Compound & Space group & Case & Theory & Remark & Result \\
\hline
amorphous HfOF$_{2}$ & - & reaction Hf(PMe3)* + PMe3(g) → Hf(PMe3)2* at a top Hf atom (originally bonded to 6 F), 1.39 nm² surface cell & HSE06-D3(BJ)//r2SCAN+rVV10 & not checked against measurements; a state may be metastable; one site of one small amorphous model & energy change on ligand uptake -1.21 eV \\
surface reaction SiClN(CH$_{3}$)$_{2}$* → SiN(CH$_{3}$)$_{2}$* + Cl* on the Si-terminated MnP-type RhSi(011) surface (axes b < a < c) & - & - & optB88-vdW//rev-vdW-DF2 & the same calculation in rev-vdW-DF2 missed its lab check & E$_{a}$ from the adsorbed reactant 0.57 eV \\
clean, distorted cubic TaN(100) surface & - & N atom (bonded to 2 C and Hf, and to Ta of the surface; N-C 1.47 Å, N-Hf 2.29 Å, N-surface Ta 2.30 Å; one of 2 alike) of intact adsorbed Hf(NMe2)4, adsorbed at an areal density of 0.65/nm² & r2SCAN on r2SCAN+rVV10 geometries & the thin slab distorts; the surface is metastable, as it has a lower form & ground-state Bader charge of N -1.28 e \\
zinc-blende AlAs & F-43m & O on As's site next to a vacancy of Al, charge 0, C3v symmetry, atom: the defect's O, with 3 Al as neighbours & DFT (r2SCAN) & the ground state's spin is unsure & largest eigenvalue of the on-site force-constant matrix (all other atoms held fixed) 10.8 eV/Å²; second-largest eigenvalue of the single-atom Hessian (all other atoms frozen) 10.8 eV/Å²; on-site force constant along the softest direction (all other atoms fixed) 5.89 eV/Å² \\
protonolysis reaction ZrF$_{4}$ + CH$_{3}$CH(CH$_{3}$)OH → Zr(CH$_{3}$CH(CH$_{3}$)O)F$_{3}$ + HF in the gas phase & - & - & ωB97X-D3(BJ) & - & r(Zr–F) of the reacting bond in the first reactant 1.90 Å; BO_Mayer(Zr–F) of the reacting bond in reactant 1 0.92; q$_{Hirshfeld}$(Zr) in the first reactant 1.06 e; second reactant's reacting H–O bond length 0.96 Å; Mayer bond order of the second reactant's reacting hydrogen–oxygen bond 0.98 \\
hydroxylated monoclinic HfO$_{2}$ ($\bar{1}$11) facet with 2.3 terminal OH and 2.3 μ-OH groups per nm² & - & Cl atom (bonded to Hf; accepting an H bond from O) of intact adsorbed HfCp2Cl2, adsorbed at an areal density of 0.76/nm² & PBEsol ΔSCF on r2SCAN+rVV10 geometries & its lab check passed, but had no case like this & BE(Cl 2p3/2) relative to E$_{vac}$ of the surface prior to adsorption (single-line experimental calibration) 203.34 eV \\
a-Al$_{2}$SiO$_{5}$ & - & reaction Al-O + HBr → Al-Br + H-O of one molecule with one Al-O bond, 3-bond average, typical sites & r2SCAN on r2SCAN+rVV10 geometries & the same calculation in r2SCAN+rVV10 missed its lab check on reaction energies; a learned potential made the glass; the search is unsure in glasses with a metal; many such bonds gave no path; at some sites the attacked bond doesn't fully break; at some sites the search may have missed a lower form & energy of reaction from the separated gas molecule and glass, negative when energetically favored 1.62 eV \\
clean silicon (111) surface with a 2×2 array of adatoms & - & reaction PH2C(CH3)3(g) → PHC(CH3)3* + H* (dissociative adsorption; PHC(CH3)3 goes to the Si rest atom and H to the Si adatom) at an adatom and the nearest rest atom (bare Si and bare Si), 1.54 nm² surface cell & HSE06-D3(BJ)//r2SCAN+rVV10 & r2SCAN+rVV10 missed its lab check on barriers; the path was followed in a higher electronic state; the surface has already gained unpaired spins & surface reaction barrier from the adsorbed reactant, E$_{act}$ 0.41 eV \\
HCl + Al(OH)2(AsH2)(H2O) reaction yielding AsH3 + AlCl(OH)2(H2O) in water & - & pure water as a continuum only, non-dissociated solutes at 1 mol/L & LC-ωPBE-D3(BJ)/SMD//B3LYP-D4 & checked against only a few measurements & ΔG at 25 °C -117.4 kJ mol⁻¹ \\
clean Ni(111) & - & ordered monolayer of the phosphonic acid C6H7O3P (R-PO(OH)2 → RPO3* + H2, R = phenyl) & rev-vdW-DF2 & not checked against measurements; a small difference, which magnifies errors & differential reaction energy per molecule from 3.21 to 3.85 molecules/nm² (negative = favorable) -1.7 eV; differential reaction energy per molecule from 3.85 to 4.81 molecules/nm² (negative = favorable) -0.9 eV \\
reaction Co(tmeda)Cl2* → CoCl2* + tmeda* on Co/Si-terminated CoSi2(110) & - & tmeda: tetramethylethylenediamine & harmonic transition-state theory on r2SCAN+rVV10//rev-vdW-DF2 & the same calculation in rev-vdW-DF2 missed its lab check on barriers; the path may rise further; only an estimate, as no saddle converged & base-10 logarithm of the forward reaction rate constant in s⁻¹ at 200 °C 10.5; base-10 logarithm of the forward reaction rate constant in s⁻¹ at 300 °C 11.1; base-10 logarithm of the forward reaction rate constant in s⁻¹ at 400 °C 11.5; log10 of the reverse rate coefficient in s⁻¹ per surface site at 300 °C, for unit coverages of the reacting species 8.0; common logarithm of the reaction probability per molecule striking the surface from the gas at 300 °C 0.0 \\
molybdenum disilicide & I4/mmm & interstitial oxygen (O$_{i}$) diffusion, direction of maximum diffusivity, lying in (001), in 1 bar H$_{2}$O + 1 bar H$_{2}$, extrapolated from the dilute limit ignoring compound formation & r2SCAN+rVV10 + harmonic transition-state theory on rescaled r2SCAN geometries and vibrations & not checked against measurements & log10 P (permeability in atoms/m/s, T = 100 °C) -37.1; log10 P (permeability in atoms/m/s, T = 400 °C) -11.2; log10 P (permeability in atoms/m/s, T = 800 °C) 0.9 \\
2D α-In$_{2}$Se$_{3}$-like GaInSeTe$_{2}$ with the bottom-to-top atomic sequence Te-Ga-Se-In-Te & - & polar form = the one with the fourfold metal at the bottom, this one polar too but AbBaC-stacked, on a lattice relaxed for itself & DFT-PBEsol & not checked against measurements; the gap closes away from the polar form, so it's sensitive to the k-mesh & energy difference ΔE with respect to the polar phase 21.96 meV per 5-atom cell \\
SiH2Cl adsorbed on Si-terminated tetragonal WSi2(112) precovered with 4.8 CH3 per nm² & - & 1.24 nm² cell & rev-vdW-DF2 & the surface itself rearranges; the layer rearranges into a higher form than its reference, and a lower one may exist & smallest bond length between Si of the adsorbate and W of the surface 2.58 Å; shortest Si(adsorbate)–Si(surface) bond length 2.87 Å; r$_{max}$(Si–H), adsorbate-internal bonds 1.51 Å; d(Si–Cl) in the adsorbate 2.16 Å \\
the aqueous cleavage of the Si-O bond of Si(OSiH3)(OH)2-OSiH3 (a cluster model of SiO2) by HF2⁻ & - & 4 further explicit waters, etchant at 1 mol/L, associative path & LC-ωPBE-D3(BJ)/SMD//B3LYP-D4 & this method missed its lab check & Gibbs free energy barrier at 25 °C (largest rise from the reactants or any preceding minimum) 51.9 kJ mol⁻¹; log10 of the reaction rate per bond in 1/s from the Eyring equation at 25 °C with 1 M etchant 3.7 \\
MgO & Fm-3m & Re on Mg's site, net spin 2 μB at charge +1 and 1 μB at charge 0 & hybrid DFT (HSE06) & - & (0/+) defect level above the top of the valence band 4.62 eV; donor ionization energy (0/+) 1.92 eV \\